Calculated properties

With r2SCAN, we obtain for the (100) surface of ZrNiGe2 in Pmn21 (5.9 Å film) a density of electronic states g(E) within roughly 0.2 eV on either side of the Fermi level of 0.522 states/eV per atom.

With Stillinger-Weber (force field), we obtain for Hg2 Se1 Te4 Zn3 in #44 (remark: without LO-TO splitting) a top zone-centre optical mode of 295 cm-1.

With PBE, we obtain for a film, in (110) orientation, of Al1 Ir1 (ca. 11 Å thick) a theoretical energy gap of 0.0 eV.

With PBE, we obtain for the (110) surface plane of Fe2 N1 Ni1 O1 in #107 (7.9 Å thick) a surface energy of 0.8 J/m².

With PBEsol, we obtain for Al1 In1 N3 Sc1 in #9 an electron effective mass m* of 0.43 m₀.

With mBJ, we obtain for Ge1 Hf1 N8 Si4 in #6 an electron effective mass m* of 0.74 m₀.

With LDA, we obtain for a neutral As interstitial in InAlPAs in R3m (32-atom cell) (remark: doubtful) a cell spin magnetic moment of 0.000 Bohr magnetons and a largest local spin magnetic moment μ$_{spin}$ of 0.000 Bohr magnetons.

With LDA, we obtain for the (010) surface plane of Cd1 La2 Si1 in #38 (4.5 Å thick) a vacuum work function of 3.0 eV.

With PBEsol, we obtain for the (001) surface of ZrSi2 in Cmcm (11.0 Å film) an average nearest-neighbour interatomic distance of 2.527 Å, a height difference between the highest and lowest nuclei in the film of 9.387 Å and a minimum distance between any two atoms of 2.372 Å.

With PBEsol, we obtain for a film, in (001) orientation, of nickel monosilicide (roughly 8 Å in thickness, outermost Ni sites occupied by Co) a theoretical energy gap of 0.0 eV.

With HSE06@PBE, we obtain for the (11$\bar{2}$0) surface plane of hexagonal yttrium oxide sulfide in #164 (3.8 Å thick) a conduction band minimum below the vacuum level of 1.9 eV.

Calculations on P substituting for Si in 3C-SiC in F-43m (1 in 27) with SevenNet-l3i5 (machine-learned potential) yield an energy of substitution of 0.7 eV.

Calculations on the (010) surface plane of orthorhombic tungsten diphosphide (11.1 Å thick) with BLYP yield a vacuum work function of 4.6 eV.

Calculations on Ge1 N2 O1 Si1 in #8 with PBE yield a mean atomic volume of 13 A^3/atom.

With HSE06@PBE, we obtain for a $\mathrm{Ta_{Hf}}$ center (site 2 of 2) in Ge1 Hf2 O8 Si1 in #82 (1/4 substitution) a theoretical largest gap near E$_{F}$ of 3.847 eV, a theoretical HOMO-LUMO energy gap ΔE$_{HL}$ of 2.070 eV, a cell spin magnetic moment of 1 Bohr magnetons and a largest local spin magnetic moment μ$_{spin}$ of 0.711 Bohr magnetons.

Calculations on a $\mathrm{Se_{N}}$ center in Al1 In1 N1 Sb1 in #160 (25% Se doping) with LDA yield a lattice parameter a of 4.056 Å, a c of 19.21 Å, an avg. dopant–NN distance of 2.374 Å and a relative variation of the volume per atom of 10.41 %.

With PBEsol, we obtain for the (010) surface plane of C1 N2 Nb1 Zr2 in #44 (6.8 Å thick) a surface energy of 1.6 J/m².

Calculations on ordered Hf$_{0.2}$Ti$_{0.8}$N in #166 with PBEsol yield a density of electronic states g(E) within roughly 0.4 eV on either side of the Fermi level of 0.395 states/eV per atom.

With PBE0@PBE, we obtain for the (11-20) surface of MgZnO2 in R-3m (9.1 Å film) a conduction band minimum below the vacuum level of 3.2 eV.

Calculations on a $\mathrm{Sb_{Te}}$ center in Pt1 Se1 Te1 in #156 (11.1% Sb doping) with PBEsol (remark: doubtful) yield a density of electronic states g(E) within roughly 0.4 eV on either side of the Fermi level of 0.308 states/eV per atom.

Calculations on a nanosheet of ordered In$_{0.5}$Ga$_{0.5}$O in #156 (thickness of 3 layers) with PBE+D3(BJ) (remark: doubtful) yield an energy of cleavage of 0.3 J/m².

Calculations on Cu4 Zn1 in #87 with PBE+D3(BJ)+SOC yield a density of electronic states g(E) within roughly 0.4 eV on either side of the Fermi level of 0.295 states/eV per atom.

Calculations on Ge1 Si3 Ta1 W1 in #38 with PBEsol yield a density of electronic states g(E) within roughly 0.2 eV on either side of the Fermi level of 0.242 states/eV per atom.

Calculations on a $\mathrm{Cu_{Ni}}$ center in Co3 Ni2 Si10 in #2 (1/4 substitution) with LDA yield an energy of substitution of 1.6 eV.